Calculated properties

compound & system & method & remark & quadrupole coupling C_Q of ⁶⁷Zn [MHz] \\
\hline
amorphous In-Zn oxide (In:Zn = 1:3) & Zn atom (bonded to 3 O; to 4 O without the defect; 1.85 Å from the defect) at an O vacancy (charge 0; the missing O was bonded to 2 In and 2 Zn; nearest metals Zn at 1.6 Å, Zn at 1.8 Å, In at 1.9 Å, In at 2.8 Å and Zn at 2.9 Å) & LAK on r2SCAN geometries & such values missed their lab check; a learned potential made the glass & -19.5 \\
amorphous gallium-zinc oxide (2:1 Ga:Zn) & Zn atom (bonded to 4 O at 1.91 to 2.02 Å), defect-free, quenched sample 2 & LAK on r2SCAN geometries & such values missed their lab check; a learned potential made the glass & 21.5 \\
a-In–Ga–Zn–O with cation ratio In:Ga:Zn = 2:3:1 & Zn atom (bonded to 4 O; 3.04 Å from the defect) at interstitial H (charge -1; as H on metal; nearest metals Ga at 1.6 Å, In at 2.2 Å, Ga at 3.0 Å, Zn at 3.0 Å and Ga at 3.3 Å) & HSE06 on r2SCAN geometries & such values missed their lab check; a learned potential made the glass; usually not the lowest form at this charge; includes a lasting rearrangement of the glass & 23.1 \\
InGaZnO$_{4}$ (amorphous, quench rate = 270 K/ps) & Zn atom (bonded to 4 O; 3.04 Å from the defect) at an O vacancy (charge +2; the missing O was bonded to 1 Ga and 2 Zn; nearest metals Ga at 2.0 Å, Ga at 3.0 Å, Zn at 3.0 Å, Zn at 3.0 Å and Ga at 3.1 Å) & LAK on r2SCAN geometries & such values missed their lab check; a learned potential made the glass; includes a lasting rearrangement of the glass & 23.0 \\